crystal	symmetry	case	theory	remark	result
ZrN	Fm-3m	free-standing 0.66 nm thick (111) film, 5 atomic layers, both faces Zr-terminated, 300 K, current along [1-21]	DFT (r2SCAN)	not checked against measurements; magnetic here, unlike the bulk, perhaps spuriously	ballistic conductance per width 4.80 G₀/nm; ballistic conductance per cross-sectional area 0.563 ×10¹⁵ S/m²; ratio to the bulk's ballistic conductance per area 0.497; ratio to the bulk's conductivity (at the same constant relaxation time) 0.158; share of the ballistic conductance in the majority spin channel 24 %
an O vacancy with added 2 H near the interface of amorphous SiO2 on amorphous InGaZnO4	-	0.8 Å into the amorphous InGaZnO4 from interface 1	HISS	one site in one model; a lower structure may be missing; the passivant doesn't stay bonded at the defect; includes a wider rearrangement of the stack; an unsure charge correction; its depth differs with its charge; not checked against measurements	binding energy (positive if bound) relative to 2 free H atoms (Fermi level at the VBM of amorphous InGaZnO4) 12.48 eV; binding energy (positive if bound) relative to 2 free H atoms (Fermi level at mid-gap of amorphous InGaZnO4) 8.92 eV
clean α-Al2O3(0001) surface	-	Cl atom (bonded to Al of the surface; Cl-surface Al 2.12 Å) of reacted SiH2Cl2 (split into SiH2 (on O) and 2 × Cl (on Al)), coverage = 0.73/nm2	PBEsol ΔSCF on r²SCAN+rVV10 geometries	its lab check passed, but had no case like this; other products may be lower	core-level Cl 2p3/2 binding energy (from the vacuum level of the adsorbate-free surface, calibrated to one measured line) 203.49 eV
cubic scandium trialuminide	Pm-3m, no. 221	C atoms dispersed at random in the lattice interstices, defect-to-lattice-site ratio 5.8:100	DFT (PBEsol)	-	typical distance from C to the nearest C 3.38 Å; typical distance from C to the nearest Sc 2.17 Å; typical distance from C to the nearest Al 2.02 Å; typical distance from Sc to the nearest Sc 4.01 Å; typical distance from Sc to the nearest Al 2.85 Å; typical distance from Al to the nearest Al 2.86 Å
Si-O bond breaking by H2O2(aq), without O-O scission, in SiO2 modeled as a Si(OH)2F-OSi(OH)3 cluster	-	extra explicit waters: 3, etchant: 1 M, mechanism: associative	PBE0-D3(BJ)/SMD//B3LYP-D4	this method missed its lab check	Gibbs energy barrier at 25 °C (largest rise from the reactants or any minimum reached first) 77.8 kJ/mol; log10 of the Eyring rate per bond in s⁻¹ (25 °C, 1 mol/L of etchant) -0.8
gaseous Al(O2CH)	-	name: (formato)aluminium	PBE0-D3(BJ)//ωB97X-D3(BJ)	not checked against measurements; the ion is at best metastable	adiabatic electron affinity (the anion is rearranged) 0.25 eV; anion vertical detachment energy (the anion is rearranged) 0.67 eV
amorphous In-Zn oxide (In:Zn = 2:1)	-	O atom (bonded to 2 In and 1 Zn; 3.29 Å from the defect) at an O vacancy holding one H (charge +1; as H on metal; the missing O was bonded to 3 In; nearest metals In at 1.8 Å, In at 2.1 Å, In at 3.5 Å, In at 3.6 Å and In at 3.6 Å)	DFT (r2SCAN)	not checked against measurements; a learned potential made the glass; includes a lasting rearrangement of the glass; without the cell's charged background, about 0.2 eV higher per unit of positive charge; with the core hole its sign may differ	initial-state O 1s binding-energy shift (relative to its element's mean in the defect-free film) -0.56 eV; initial-state O 1s binding-energy shift (relative to the same atom without the defect) -0.11 eV
pristine RuAl(110)	-	surface Al atom (bonded to 6 Ru and 3 Al, and to O of the adsorbate; 0.1 Å above the adsorbate-free surface's top heavy atom) beside reacted MoOCl4 (split into Cl3MoO (on Al and Ru) and Cl (on Al and Ru)), coverage = 1.00/nm2	RPBE ΔSCF on r²SCAN+rVV10 geometries	its lab check passed, but had no case like this; its calibration, in a metal, may not carry over; other products may be lower	core-level Al 2p3/2 binding energy (from the Fermi level, calibrated to one measured line) 72.25 eV
adsorbate-free monoclinic HfO2(-111) surface	-	ordered monolayer of the phosphonic acid C6H7O3P (R-PO(OH)2 → RPO3H* + H*, R = phenyl, H* on a surface anion), packing density 4.58 molecules/nm², 2 per supercell	optB88-vdW on rev-vdW-DF2 geometries	this kind of calculation missed its lab check; such changes were mostly too negative; a proton has passed between the heads, so the equation gives their average form	change in work function on coating (the step in the vacuum level, with no band bending) -1.58 eV
clean (0001) facet of Ru	-	reaction ethanedithiol → C2H5S2* + H* (by S-H scission; ethanedithiol = 1,2-ethanedithiol), supercell area 1.01 nm², p_gas = 10 Pa	transition-state theory on r²SCAN+rVV10	this method missed its lab check on sticking probabilities; an upper limit; no saddle was found	log10 of the reaction probability per collision (250 °C) 0.0
gaseous La(SiH3)Cl2	-	-	PBE0-D3(BJ)	-	La-Si distance (centre to ligand) 3.032 Å; La-Cl distance (centre to ligand) 2.554 Å; intrinsic atomic orbital charge on the central La 1.11 e; Bader charge on the central La 1.95 e
zinc-blende Si0.5Ge0.5	-	vacancy-F pair (v_Ge–F_i), an ordered alloy, charge -1, spin 1, about Cs symmetry, nucleus: Si with 4 Ge at 2.40 to 2.41 Å, 2.41 Å from the atom with the most spin, mean of 2 alike	r²SCAN on HSE06 geometries	the isotropic part lacks core polarization	isotropic ²⁹Si hyperfine coupling a -11.8 MHz; axial ²⁹Si hyperfine coupling b (A∥ = a + 2b) -2.58 MHz
diamond cubic Si	Fd-3m	Zn on Si's site next to interstitial O, charge -1, spin 1/2, about Cs symmetry, nucleus: Si with 3 Si at 2.33 to 2.36 Å and 1 Zn at 2.36 Å, 3.46 Å from the atom with the most spin	r²SCAN on HSE06 geometries	-	net spin on the atom (in its Voronoi cell) 0.141 electrons
scandium-doped HfO2, monoclinic P21/c polymorph, 18.8% cation-site substitution, 4.69% of O sites vacant as compensation	-	relaxed lattice parameters and positions (zero stress), one Hf26Sc6O61 SQS, no configurational averaging	DFT (r2SCAN)	not checked against measurements; the polar phase is strongly distorted; a more distorted form of the stress-free polar phase is lower	energy relative to the polar Pca21 phase -62.0 meV per formula unit
gas-phase dissociation SnMeBr2 → SnMeBr + Br	-	-	r²SCAN-D4//ωB97X-D3(BJ)	not checked against measurements	bond dissociation energy at 0 K 2.22 eV
hydroxylated β-Ga2O3(010) (5.8 terminal OH/nm², 5.8 bridging OH/nm²)	-	C atom (in C2H6Ga; bonded to 3 H and Ga; one of 2 alike) of the adsorbed product of the step O-H* + GaMe3 → O-GaMe2* + CH4, coverage = 0.73/nm2	r²SCAN on r²SCAN+rVV10 geometries	the product may have lower forms	Bader charge of C (ground state) -0.45 e; Bader charge of C (with the core hole, counting its charge) -1.23 e; adsorbate's gain of Bader electrons with the core hole (which overstates the charge transfer) 0.17; range of the initial-state C 1s shifts over the like atoms (highest less lowest) 0.31 eV
3-layer MoS2 with AbA BcB CaC stacking	-	stacking read from the bottom up, capitals denote anions, electrostatically doped in a symmetric double-gate geometry, carrier temperature 300 K, ions clamped	rev-vdW-DF2 with spin-orbit coupling	not checked against measurements	share of the carriers on layer 1 from the bottom with 1×10¹³ electrons per cm² 0.41; share of the carriers on layer 2 from the bottom with 1×10¹³ electrons per cm² 0.42; share of the carriers on layer 3 from the bottom with 1×10¹³ electrons per cm² 0.17; share of the carriers on layer 1 from the bottom with 3×10¹³ electrons per cm² 0.40; share of the carriers on layer 2 from the bottom with 3×10¹³ electrons per cm² 0.38; share of the carriers on layer 3 from the bottom with 3×10¹³ electrons per cm² 0.22
Mo(110) with 3.6 Br/nm² on the terrace	-	etch step *MoBr + *Br → MoBr2(g) (the Mo is an adatom, and takes Br from the terrace), surface unit cell of 1.12 nm²	RPBE//r²SCAN+rVV10	not checked against measurements; the open-shell product is less sure	overall barrier (largest rise from any state to a later one, desorption included) 4.60 eV
aqueous-phase reaction between H2O2 and GeF2(GeH3)2 forming H2O and GeF2(GeH3)(OGeH3)	-	non-ionized species at 1 mol·L⁻¹ in pure water, solvent not modeled explicitly	DLPNO-CCSD(T)/CBS//B3LYP-D4 plus ωB97M-V/SMD solvation	checked against only a few measurements	Gibbs energy of reaction at 25 °C -383.1 kJ/mol
rock-salt yttrium monosulfide	Fm-3m, no. 225	-	r²SCAN with spin–orbit coupling	not checked against measurements	Fermi surface area summed over both spins 30.5 Å⁻²; mean Fermi velocity 9.70 ×10⁵ m/s; density of states at the Fermi level 0.448 states/(eV atom)
Sc surface vacancy on CrB-structured ScSi(010) with mixed Sc–Si termination	-	unreconstructed surface, lowest-energy termination	DFT (PBEsol)	not checked against measurements	effective formation energy (against the bulk, stoichiometric crystal at 300 °C) 0.72 eV
Ge/Ti co-substituted Pca2₁ Hf0.5Zr0.5O2 (Ge on 3.12% of cation sites, Ti on 3.12% of cation sites)	-	relaxed lattice parameters and positions (zero stress), one Hf15Zr15GeTiO64 SQS, no configurational averaging	DFT (PBEsol)	not checked against measurements	lattice constant a 5.250 Å; lattice constant b 5.015 Å; lattice constant c 5.044 Å
O vacancy near the interface of Hf0.5Zr0.5O2/SiO2 on Si(001)	-	2.8 Å into the amorphous Hf0.5Zr0.5O2 from interface 3, the second interface of SiO2 with Hf0.5Zr0.5O2, at a site bonded to 1 Hf + 3 Zr	DFT (r2SCAN)	one site in one model; the defect moves or rebonds away from this site; a lower structure may be missing; the same calculation in HSE06 missed its lab check	transition level above valence band of Si (+2/0) 0.41 eV
Mo(NH2)Cl* → Mo(NH2)* + Cl* on the Mo/N-terminated β-Mo2N(001) surface	-	-	harmonic transition-state theory on r²SCAN+rVV10//rev-vdW-DF2	the same calculation in rev-vdW-DF2 missed its lab check on barriers; the program warned about an electronic state	log10 of the forward rate constant in s⁻¹ (200 °C) 6.0; log10 of the forward rate constant in s⁻¹ (300 °C) 7.2; log10 of the forward rate constant in s⁻¹ (400 °C) 8.1
O-site Cl dopant in amorphous InGaZnO (In/Ga/Zn = 2/3/1)	-	O site originally coordinated by two Ga at 1.85 and 2.02 Å and one In at 2.09 Å	HSE06 (relaxed in HSE06)	a learned potential made the glass; not checked against measurements; one site in one model	reaction energy of filling the O vacancy (negative if favourable) (from ½Cl2, charge 0 when empty and +1 when filled, Fermi level at the conduction band minimum) -1.46 eV; reaction energy of filling the O vacancy (negative if favourable) (from ½Cl2, charge +2 when empty and +1 when filled, Fermi level at the conduction band minimum) -1.21 eV
cadmium-doped HfO2, monoclinic P21/c polymorph, 6.25% cation-site substitution, 3.12% of O sites vacant as compensation	-	relaxed lattice parameters and positions (zero stress), one Hf30Cd2O62 SQS, no configurational averaging	r²SCAN+rVV10	not checked against measurements	energy relative to the polar Pca21 phase -31.7 meV per formula unit
α-quartz silica	-	Cu replacing Si (CuSi), charge 0, spin 3/2, about C2 symmetry, nucleus: Cu with 4 O at 1.78 to 1.79 Å, part of the defect and with the most spin	DD-PBE0 on HSE06 geometries	not checked against measurements	quadrupole coupling eQVzz/h of ⁶³Cu 19.1 MHz
2H-WSe2 (P63/mmc) with a substitutional Re_W density of 6.7×10²⁰ cm⁻³ (4.17% of the W sublattice)	-	bulk layered crystal, periodic array of neutral dopants, at the undoped r2SCAN+rVV10 lattice, site symmetry mm2, no spin-orbit coupling	LAK on r²SCAN+rVV10 geometries	not checked against measurements; another form is close in energy, and other methods may prefer it	magnetic moment per dopant 1 μB; magnetic moment on Re 0.58 μB; magnetic moment on Re's neighbors 0.06 μB
amorphous In-Ga-Zn oxide (In:Ga:Zn = 5:1:6)	-	O atom (bonded to 3 In and 1 Ga; to 2 In and 1 Ga without the defect; 3.46 Å from the defect) at interstitial H (charge +1; as a hydroxyl; nearest metals Zn at 2.5 Å, In at 2.5 Å, Ga at 2.6 Å, Zn at 2.7 Å and Zn at 3.0 Å)	DFT (r2SCAN)	such values missed their lab check; a learned potential made the glass; includes a lasting rearrangement of the glass	quadrupole coupling C_Q of ¹⁷O -3.69 MHz; field-gradient asymmetry η 0.38
β-Si3N4(0001) with 6.0 OH and 6.0 NH per nm², carrying the product of O-H* + MoF6 → O-MoF5* + HF	-	reaction MoF5* + H2 → MoHF4* + HF, supercell area 1.50 nm², p_gas = 10 Pa	transition-state theory on rev-vdW-DF2//r²SCAN+rVV10	not checked against measurements; the slab has a lower form	log10 of the net rate per site in s⁻¹, ignoring competing reactions (150 °C) -15.1; log10 of the net rate per site in s⁻¹, ignoring competing reactions (250 °C) -11.8; log10 of the net rate per site in s⁻¹, ignoring competing reactions (350 °C) -9.6; log10 of the net rate per site in s⁻¹, ignoring competing reactions (450 °C) -7.9
tetragonal titanium trialuminide	I4/mmm, no. 139	B interstitial defect (B_i), alternative low-energy interstitial position, B with 4 Al and 2 Ti neighbours, 1.91 Å from the nearest Ti site of the perfect lattice	DFT (r2SCAN)	-	shortest B-Al distance 2.03 Å; shortest B-Ti distance 2.07 Å
InGaZnO4 (amorphous, low density, 5.24 g/cm³)	-	In atom (bonded to 6 O at 2.11 to 2.44 Å), undefected host, quenched structure no. 4	r²SCAN with semicore states	such values missed their lab check, which had only other elements; a learned potential made the glass	quadrupole coupling C_Q of ¹¹⁵In 221 MHz